First-principles data

Formula & Space group & Theory & Magnetic moment per atom [μB/atom] \\
\hline
cubic iron monoaluminide & No. 221 & DFT-r2SCAN & 0.39 \\